Computed values

[DD-RSH-CAM] Al8 As7 Sb1 in #216, point defect Si_Sb, alloy with an ordered atomic arrangement (remark: a further charge may be stable; this method missed its lab check): most positive stable charge = 0.00 e, lowest stable charge state q = -1 e
[rev-vdW-DF2] isolated Sn adatom on clean β-Mo₂N(001) (remark: the same calculation in r2SCAN+rVV10 missed its lab check on metal adatoms): Eb of the adatom relative to the free atom (negative = bound) = -4.320 eV
[LAK on r2SCAN geometries] amorphous ternary oxide containing indium and gallium in a mole ratio of 2 to 1, O atom (bonded to 2 In and 1 Ga; 2.98 Å from the defect) at an O vacancy holding two H (charge 0; as two H on metals; the missing O was bonded to 4 In; nearest metals In at 2.2 Å, In at 2.2 Å, In at 2.3 Å, In at 2.4 Å and Ga at 3.7 Å) (remark: such values missed their lab check; a learned potential made the glass; the sign means little, as η is near 1): nuclear quadrupole coupling constant C_Q of ¹⁷O = 4.01 MHz
[r2SCAN+rVV10] otherwise H-covered 4H-SiC(0001) with bilayer steps, reaction SiH3* + H* → SiH2* + H2(g) (elimination from an adsorbed fragment; the group's H leaves with the other site's H) at an atom of a step's edge and a top atom bonded to it (C-SiH3 and Si-H), 2.62 nm² cell (remark: not checked against measurements): activation energy from the start of the reaction path = 3.11 eV, reverse reaction barrier relative to the adsorbed product state = 1.25 eV
[r2SCAN+rVV10] polar orthorhombic Hf₀.₅Zr₀.₅O₂ (No. 29) with 3.12% of the anions replaced by N and 1.56% of the O sites vacant to balance charge, biaxially strained (-2%) (111) film, one Hf₁₆Zr₁₆O₆₁N₂ special quasi-random supercell, monodomain state, direction 1 the long axis and direction 3 the polar axis, with P measured from fluorite (remark: not checked against measurements): clamped-film piezoelectric coefficient d33,f along the film normal = -2.61 pm/V
[harmonic transition-state theory on r2SCAN+rVV10//rev-vdW-DF2] *MoO₂Cl₂ → *MoO₂Cl + *Cl on NH*-precovered Mo(321), 12.6 NH* nm⁻², slab area 1.11 × 10⁻¹⁴ cm² per cell (remark: the same calculation in rev-vdW-DF2 missed its lab check on clean surfaces' barriers; a bond is so stretched that an adsorbate may be little more than its pieces; it may split as it lands; the saddle has no imaginary mode on a rigid slab; may be too fast, as any rise to the separated fragments isn't counted): log10 of the forward rate constant in s⁻¹ at 200 °C = 11.3, log10 of the forward rate constant in s⁻¹ at 300 °C = 11.5, log10 of the forward rate constant in s⁻¹ at 400 °C = 11.6
[PBEsol on HSE06 geometries] zinc-blende SiGe, V_Si–Sn_Ge center, an ordered alloy, charge +1, spin 1/2, about Cs symmetry, nucleus: Ge with 3 Si at 2.40 to 2.43 Å, with the most spin (remark: sensitive to the k-mesh; the isotropic part lacks core polarization): isotropic hyperfine coupling A_iso of the ⁷³Ge nucleus = -85.7 MHz, ⁷³Ge axial hyperfine parameter b (defined by A∥ = a + 2b) = -9.23 MHz
[r2SCAN-D4/SMD//B3LYP-D4] F⁻ attack on a ScF₂(H₂O)-OSc(OH)₂(H₂O) cluster representing Sc₂O₃ with Sc–O bond rupture in aqueous medium, 3 additional explicit H₂O, etchant at 1 mol L⁻¹, path starting with binding of the new group at the metal center (remark: this method missed its lab check; the change with temperature is unreliable; the metal has fewer neighbors than in many solids, so may react far more easily than its film; the metal may hold too few waters; ωB97M-V's barriers on metals are below measured ones; forms with a further bridge, which can be much lower, were left out): log10 of the Eyring rate constant per bond (s⁻¹) at 80 °C and 1 M etchant = 6.2